Formula	System	Functional	Remark	Result
bare Si0.5Ge0.5(100), with buckled dimers (p(2×2))	surface Ge atom (bonded to 3 Si, and to Al of the adsorbate; 0.3 Å below the adsorbate-free surface's top heavy atom) beside reacted AlMe2(OiPr) (split into C4H10AlO (on Ge and Si) and CH3 (on Si)), coverage 0.82 per nm²	PBEsol ΔSCF on r²SCAN+rVV10 geometries	its lab check passed, but had no case like this; one random arrangement of the alloy; a 3p hole stands in for the 3d one; other products may be lower	E_B(Ge 3d5/2) (adsorbate-free surface E_vac = 0, calibrated to one experimental line) 33.93 eV; ΔBE(Ge 3d5/2) vs. the substrate peak 0.00 eV
bare Ge(100) slab with p(2×2) dimer buckling	surface Ge atom (bonded to 3 Ge, and to Pt of the adsorbate; 0.4 Å below the adsorbate-free surface's top heavy atom) beside reacted Pt(MeCp)Me3 (split into C8H13Pt (on Ge) and CH3 (on Ge)), adsorbate coverage of 0.78 per nm²	PBEsol ΔSCF on r²SCAN+rVV10 geometries	its lab check passed, but had no case like this; a 3p hole stands in for the 3d one; other products may be lower	E_B(Ge 3d5/2) (adsorbate-free surface E_vac = 0, calibrated to one experimental line) 33.90 eV; ΔBE(Ge 3d5/2) vs. the substrate peak 0.07 eV
SiO2 (amorphous, 4.1 surface OH per nm²)	Ge atom (in F2Ge; bonded to 2 F, and to 2 O of the surface) of the adsorbed product of the step O-H* + O-GeF3* → (O)2GeF2* + HF (earlier: GeF4 binds at O-H and loses F as HF), adsorbate coverage of 0.69 per nm²	HSE06 ΔSCF on r²SCAN+rVV10 geometries	its lab check passed, but had no case like this; one small patch, and a learned potential made the glass; the surface is metastable, as it has a lower form; a 3p hole stands in for the 3d one; the product may have lower forms	E_B(Ge 3d5/2) (adsorbate-free surface E_vac = 0, calibrated to one experimental line) 39.60 eV
bare wurtzite ZnO(10-10)	Ge atom (in GeH3; bonded to 3 H, and to O of the surface) of reacted GeH4 (split into GeH3 (on O) and H (on Zn)), coverage 0.75 per nm²	PBEsol ΔSCF on r²SCAN+rVV10 geometries	its lab check passed, but had no case like this; a 3p hole stands in for the 3d one; other products may be lower	E_B(Ge 3d5/2) (adsorbate-free surface E_vac = 0, calibrated to one experimental line) 36.39 eV